Calculated properties

Calculations on LiNO2·H2O [P2_1/c] with r²SCAN+rVV10 yield a size of the N NMR quadrupolar coupling CQ of 5.65 MHz and a highest N NQR frequency of 4.67 MHz. Calculations on C14H10N2O4S [P-1] with r²SCAN+rVV10 yield a mh* along a of 2.1 m_e and a hole effective mass mh* at 24° from the b* axis of 32 m_e. With r²SCAN+rVV10, we obtain for HgInSBr [P3m1] a mean Bader atomic volume of mercury of 28.8 Å3, a mean Bader atomic volume of indium of 20.7 Å3, a mean Bader atomic volume of sulfur of 30.2 Å3 and a mean Bader atomic volume of bromine of 32.8 Å3. With r²SCAN+rVV10, we obtain for C14H14ClNO5 [P2_1] an electron DOS mass mde of 11 m_e, an effective density of states at the conduction band edge at 300 K of 9.2e+20 cm⁻³, an energy separation between the two lowest conduction bands of 0.02 eV, a mh of 4.1 m_e, a hole DOS mass mdh of 6.6 m_e and a VB effective density of states at 300 K of 4.2e+20 cm⁻³. Calculations on Rb2PtI5 [Cmmm] with r²SCAN+rVV10 yield a Pt–I nearest-neighbor distance of 2.67 Å and a Rb–I nearest-neighbor distance of 3.78 Å. With r²SCAN+U, we obtain for KCe2Br6 [C2/m] an energy offset ΔE to the next same-spin valence band of 0.99 eV. With DFT (r2SCAN), we obtain for HfZr3Rh2 [P4mm] a R(450 nm) of 54 %, a R(550 nm) of 59 %, a R(633 nm) of 58 % and a R(650 nm) of 58 %. With DFT (r2SCAN), we obtain for SrIrIn2 [Cmcm] a N(EF) of 0.49 per eV per atom. Calculations on Bi2AmO4Br [P4/mmm] with DFT (r2SCAN) yield a number of electrons in occupied 5f states per Am atom of 6.2, a centre of gravity of the occupied Am 5f states with respect to the Fermi energy of -0.54 eV, a number of electrons in occupied 2p states per O atom of 4.9, a centre of gravity of the occupied O 2p states with respect to the Fermi energy of -4.12 eV, a number of electrons in occupied 4p states per Br atom of 5.5 and a centre of gravity of the occupied Br 4p states with respect to the Fermi energy of -3.43 eV. With hybrid DFT (HSE06), we obtain for SrPd2S4 [P2_1/m] a computed bandgap energy of 1.72 eV. Calculations on BaSr2Fe2N4 [Immm] with DFT (r2SCAN) yield an average Bader charge of Ba of 1.47 e, an average Bader charge of Sr of 1.49 e, an average Bader charge of Fe of 0.79 e and an average Bader charge of N of -1.51 e. Calculations on BaAuAlSn2 [I4mm] with DFT (r2SCAN) yield a number of electrons in occupied 5p states per Ba atom of 6.0, a centre of gravity of the occupied Ba 5p states with respect to the Fermi energy of -13.81 eV, a number of electrons in occupied 5d states per Au atom of 9.6, a centre of gravity of the occupied Au 5d states with respect to the Fermi energy of -4.99 eV, a number of electrons in occupied 3p states per Al atom of 2.4 and a centre of gravity of the occupied Al 3p states with respect to the Fermi energy of -3.29 eV. With DFT (r2SCAN), we obtain for Ag6AuSb [P4/mmm] a R(450 nm) of 55 %, a R(550 nm) of 72 %, a R(633 nm) of 77 % and a R(650 nm) of 77 %. With r²SCAN+rVV10, we obtain for CaGeBr4 [C2/m] an energy above the ground-state hull of 10 meV per atom, an E_coh of 3.45 eV/atom and a theoretical density of 3.91 g/cm³. Calculations on Ti2PSe [R3m] with DFT (r2SCAN) yield a mean Bader atomic volume of titanium of 10.3 Å3, a mean Bader atomic volume of phosphorus of 21.3 Å3 and a mean Bader atomic volume of selenium of 24.3 Å3. With DFT (r2SCAN), we obtain for MnFeZn2 [I4/mmm] a CIELAB lightness of 77, a CIELAB a* of 1, a b* of 4 and a CIELAB chroma C* of 4.